First-principles data

NbMo3Se6Te2 (space group P3m1, trigonal), neutral Se self-interstitial, vs. pure elements, 36 atoms/cell
functional: OFR2
remark: doubtful: it includes the strain energy of another functional's geometry
ΔEf: 1.15 eV

CaPdNi3B (space group P6/mmm, hexagonal)
functional: HSE
electronic DOS in a window of about ±0.4 eV centered on the Fermi energy: 0.289 states/eV per atom

Ti6PdSb (space group Pm-3, cubic)
functional: HSE
electronic DOS in a window of about ±0.4 eV centered on the Fermi energy: 0.691 states/eV per atom
Hill shear modulus: 68.87 GPa
modulus of elasticity (Hill average): 177.4 GPa
elastic stiffness constant C11: 243.8 GPa
elastic stiffness constant C12: 87.25 GPa
elastic stiffness constant C44: 63.22 GPa

TiMoCo6 (space group P4/mmm, tetragonal), neutral antisite Mo on the Ti sublattice, supercell of 32 atoms
functional: GGA-PBEsol
electronic DOS in a window of about ±0.4 eV centered on the Fermi energy: 0.978 states/eV per atom

LiAgSO4 (space group I-4, tetragonal)
functional: MACE-MPA-0 (machine-learned potential)
B0: 40 GPa

Rb2AgTaS4(010) surface (space group Fddd, orthorhombic), 10.1 Å slab
functional: HSE
electron affinity (EA): 2.84 eV

SrAgAl2Si (space group Imm2, orthorhombic)
functional: HISS+SOC
calculated E_gap: 0.00 eV

CsPbBr3 (space group R-3c), Ga substituting for Pb, 1 in 6
functional: DSH
remark: doubtful
calculated largest energy gap near the Fermi level: 1.009 eV
net spin magnetization integrated over the cell: 0.500 μ_B
largest single-site spin moment (m_max): 0.200 μ_B

CoGe(001) surface (space group Pnma, orthorhombic), 12.1 Å slab
functional: r²SCAN+rVV10
work function φ: 4.70 eV

KAgCO3 (space group Pcca, orthorhombic)
functional: r²SCANh
calculated largest energy gap near the Fermi level: 3.538 eV
calculated gap between the highest occupied and lowest unoccupied levels: 3.538 eV

HfTeHBr (space group R3m, rhombohedral)
functional: r²SCAN+D3(BJ)
average volume per atom: 20.7 Å³ per atom

Ba2HgSb2 (space group Cmc2_1, orthorhombic), neutral antisite Hg on the Ba sublattice (7-fold site), supercell of 30 atoms
functional: r²SCAN
average outward displacement of the defect's nearest neighbors: -0.125 Å
maximum host-atom displacement: 0.612 Å

Ag2SiS3 (space group P2_1/c, monoclinic), Ag-site Zn (3-fold site), 1/8 substitution
functional: GGA-PBEsol
length of lattice vector a: 6.596 Å
cell parameter along the b axis: 6.488 Å
unit-cell parameter c: 13.16 Å
avg. dopant–NN distance (3 neighbors): 2.363 Å
atomic volume change ΔΩ/Ω0: 0.309 %

AlSbSe4 (space group C2/m, monoclinic), neutral Al self-interstitial, supercell of 36 atoms
functional: HSE06+D3(BJ)
electronic DOS in a window of about ±0.4 eV centered on the Fermi energy: 0.136 states/eV per atom

Sc3Ge4 (space group Cmcm), neutral Ge interstitial, 42-atom cell
functional: r²SCAN
remark: doubtful: a label or description may not fit the structure that was computed
maximum host-atom displacement: 1.987 Å

ordered Zr0.8Ti0.2Zn (space group P4/mmm, tetragonal)
functional: GGA-PBEsol
B0: 119 GPa

TaNb2MoS8 (space group Pmm2, orthorhombic), neutral Nb vacancy (site 1 of 2), supercell of 24 atoms
functional: rVV10
electronic DOS in a window of about ±0.4 eV centered on the Fermi energy: 0.535 states/eV per atom

CaPt2Ga2(100) surface (space group I4/mmm, tetragonal), 8.2 Å slab
functional: LDA
electronic DOS in a window of about ±0.2 eV centered on the Fermi energy: 0.448 states/eV per atom

IrRh2Co2Ni3 (space group Fmmm)
functional: MACE-MPA-0 (machine-learned potential)
Hill shear modulus: 119.0 GPa
modulus of elasticity (Hill average): 305.7 GPa
max. Γ phonon freq. (computed cell): 259.2 cm-1
mixing energy relative to IrRh2Ni5 and IrRh2Co5 in the I4/mmm structure: 2.455 meV/atom
isotropic Poisson ratio (VRH): 0.285
polycrystalline P-wave velocity: 5.854 km s⁻¹

Rh (space group Fm-3m), neutral Rh interstitial, 27-atom cell, from the pure elements
functional: GGA-PBEsol
ΔEf: 8.43 eV

Zr8Ni3Au (space group C222, orthorhombic), Ni-site Cu (site 1 of 3), 1/9 substitution
functional: r²SCAN
length of lattice vector a: 5.251 Å
cell parameter along the b axis: 9.418 Å
unit-cell parameter c: 9.265 Å
avg. dopant–NN distance (10 neighbors): 2.766 Å
atomic volume change ΔΩ/Ω0: 0.254 %

kesterite MgCu2SnSe4, Sn-site Pb, 1/4 substitution
functional: r²SCANh
remark: doubtful
calculated largest energy gap near the Fermi level: 0.565 eV

Hf3RuZn2(110) surface (space group P4/mmm, tetragonal), 9.1 Å slab
functional: N12
calculated E_gap: 0.00 eV

Ba2InSbSe5 (space group P2_1, monoclinic), Se-site Cl (next to 1 In and 2 Sb), 1/20 substitution
functional: SevenNet-l3i5 (machine-learned potential)
substitution energy: -0.84 eV

Hf2PdSi2 (space group Immm, orthorhombic), Si-site Al, 1/16 substitution
functional: HSE
electronic DOS in a window of about ±0.4 eV centered on the Fermi energy: 0.417 states/eV per atom

TaMo2RuGe8 (space group Pm, monoclinic), neutral Ge vacancy (site 6 of 8), supercell of 24 atoms
functional: HISS
electronic DOS in a window of about ±0.4 eV centered on the Fermi energy: 0.273 states/eV per atom

Mn2AlO6(10-10) surface (space group P-31m, trigonal), 4.1 Å slab
functional: r²SCAN
total magnetic moment per atom: 0.56 μB per atom

Rb2NaMnH6 (space group P-3m1), (11-20) surface, 11.9 Å film
functional: rev-vdW-DF2
remark: doubtful: it includes the strain energy of another functional's geometry
surface energy: 0.31 J/m2

4H(a)-TaSe2, Ta-site Ga (site 3 of 3), 1/12 substitution
functional: rVV10
substitution energy: 2.18 eV

V4GaGe(110) surface (space group P4/mmm, tetragonal), 8.9 Å slab
functional: GGA-PBEsol
work function φ: 4.66 eV

LiAgUF8 (space group I-4m2, tetragonal)
functional: GGA-PBEsol
formation energy per atom: -2.72 eV per atom

TiMo3C2N2 (space group P3m1, trigonal)
functional: GGA-PBEsol
length of lattice vector a: 2.870 Å
unit-cell parameter c: 11.20 Å